The neutral V_{As} defect (3-fold site) in trigonal AlB5P4As2 (space group No. 156) (vs. pure elements, 36 atoms/cell) was studied in DFT (PBEsol), where its E_f equals 2.1 eV.

Within DFT-LDA, tetragonal Ga2SbS4 (space group No. 87) (remark: doubtful: the average over energy may be far from the value at the Fermi level itself, and can even change the other way) is found to have an electronic density of states near the Fermi level (within about 0.4 eV) of 0.374 states/eV per atom.

the tetragonal IrMgGe (100) surface (space group No. 129) (12.2 Å slab) was studied in TM, where its electronic density of states near the Fermi level (within about 0.2 eV) equals 0.499 states/eV per atom.

Sn substituting for Al (4-fold site) in Ba5InAl5 (space group P-6m2) (1 in 15) was studied in MS-B86bl, where its electronic density of states near the Fermi level (within about 0.4 eV) equals 0.614 states/eV per atom.

Within DFT (PBEsol), tetragonal Cu2Au3Co3Sc8 (space group No. 139) is found to have a V/N of 17 A^3/atom.

Within HSE06 hybrid DFT, the neutral V_{Sc} defect in tetragonal NiRh2ScB (space group No. 123) (vs. pure elements, 30 atoms/cell) (remark: doubtful: it includes the strain energy of another functional's geometry) is found to have an E_f of 6.3 eV.

cubic Cu5Ti (space group No. 216) was studied in DFT-LDA, where its electronic density of states near the Fermi level (within about 0.4 eV) equals 0.586 states/eV per atom.

the trigonal AlFeCu2O4 (10-10) surface (space group No. 164) (9.8 Å slab) was studied in r2SCAN meta-GGA, where its VBM depth below vacuum equals 5.0 eV.